First-principles data

| compound | functional | mean relative phonon linewidth at 600 K (BTE, PBEsol) [%] | lattice thermal conductivity along the least conductive direction at 600 K (BTE, PBEsol) [W/mK] | PBEsol-BTE phonon thermal conductivity anisotropy factor (maximum/minimum) at T = 600 K | maximum directional κ_lat at T = 600 K from the phonon BTE with PBEsol force constants [W/mK] | thermal-conductivity-weighted median phonon mean free path Λ50 at 600 K (Boltzmann transport, PBEsol) [nm] | average lattice thermal conductivity of the isotopically pure crystal at 600 K (BTE, PBEsol) [W/mK] |
|---|---|---|---|---|---|---|---|
| zircon-type ThSiO4 | PBEsol | 2.3 | 6.67 | 1.21 | 8.05 | 39.7 | 7.14 |